Computed values

When atomic I adsorbed on Ru(0001) precovered with 1.3 cod per nm² (1.59 nm² cell, cod: 1,5-cyclooctadiene) is calculated with rev-vdW-DF2 (remark: this method missed its lab check on clean surfaces; the clean surface's cell may differ in width), the change in adsorption energy relative to the clean surface (positive = weaker binding) is 0.06 eV. We ran optB88-vdW//rev-vdW-DF2 on adsorbed MoO$_2$Br$_2$ on Mo(321) with preadsorbed NH at 12.6 per nm² (in-plane cell area 1.11 nm²) (remark: the same calculation in rev-vdW-DF2 missed its lab check on clean surfaces; it may split as it lands; a ligand has nearly left the adsorbed molecule; an adsorbed state may be short-lived) and found that its change in adsorption energy relative to the clean surface (positive = weaker binding) is 2.70 eV.